Calculated properties

formula; space group; theory; result
PtPTe; Pbcn; r2SCAN+rVV10; "average Bader charge of Pt -0.30 e; average Bader charge of P 0.09 e; average Bader charge of Te 0.21 e"
Ca₄As₂N; I4/mmm, tetragonal; r²SCAN; "interband ε2 at 3 eV 1.2; interband ε2 at 5 eV 7.6"
K2AgSnBr6; I4/m; r2SCAN+rVV10; "average Bader charge of K 0.88 e; average Bader charge of Ag 0.56 e; average Bader charge of Sn 1.39 e; average Bader charge of Br -0.62 e"
Pt₁₅Mg₄Y; P4/mmm, tetragonal; r²SCAN; volume per atom 15.6 Å³/atom
Ni2AsSe3; P-3m1; r2SCAN+rVV10; "interband ε2 at 0.5 eV 81; interband ε2 at 0.75 eV 50; interband ε2 at 1 eV 48; interband ε2 at 1.25 eV 37; interband ε2 at 1.5 eV 25; interband ε2 at 2 eV 23"
C₂H₆N₃O₄PS; Cc, monoclinic; r2SCAN+rVV10; "C 2p PDOS per atom integrated over occupied states 2.4; DOS-weighted average of E − E_VBM over occupied C 2p states -5.59 eV; H 1s PDOS per atom integrated over occupied states 0.5; DOS-weighted average of E − E_VBM over occupied H 1s states -7.71 eV; P 3p PDOS per atom integrated over occupied states 1.1; DOS-weighted average of E − E_VBM over occupied P 3p states -5.50 eV"
D019 Ni₃Zr; -; r²SCAN; "magnitude of CQ(Ni) 12.9 MHz; highest-frequency Ni NQR line 7.29 MHz"
Sc₅O₅N; C2/m, monoclinic; r²SCAN; "visible light transmittance of a 10 nm film 85 %; hyperbolic window width 0.00 eV; mean ε2 over 800–2500 nm (interband only, no Drude term) 3.6"
In₃SeCl₇; P3m1, trigonal; HSE06; calculated energy gap 3.70 eV
RhCsS₂; R3̄m, rhombohedral; r²SCAN; "ΔE_hull 17 meV per atom; cohesive energy of the solid 3.88 eV/atom; D_calc 5.55 g/cm3"
C₁₄H₈AuFeN₇; C2/m, monoclinic; r2SCAN+rVV10; calculated minimum direct band gap with spin-orbit coupling 1.76 eV
Zn₆Cu₅Ni; Immm, orthorhombic; r²SCAN; "ε′(633 nm) -14; imaginary part of the dielectric constant at a wavelength of 633 nm 7.1"
C₄H₄Mo₂N₂O₆; Pbca, orthorhombic; r2SCAN+rVV10; "N 2p PDOS per atom integrated over occupied states 3.6; DOS-weighted average of E − E_VBM over occupied N 2p states -4.38 eV; H 1s PDOS per atom integrated over occupied states 0.7; DOS-weighted average of E − E_VBM over occupied H 1s states -5.84 eV"
ZnRhCrTi; F4̄3m, cubic; r²SCAN; "reflectance at a wavelength of 450 nm 48 %; reflectance at a wavelength of 550 nm 49 %; reflectance at a wavelength of 633 nm 56 %; reflectance at a wavelength of 650 nm 57 %"
NpLi₂Rb₂Te₄; C2/m, monoclinic; r2SCAN+rVV10; "Li–Te nearest-neighbor distance 2.75 Å; Np–Te nearest-neighbor distance 3.05 Å; Rb–Te nearest-neighbor distance 3.69 Å"
RhYO₃; Cmcm, orthorhombic; r²SCAN; "effective mass of holes in the c direction 1.4 mₑ; effective hole mass parallel to a 3.0 mₑ; mh* along b 11 mₑ"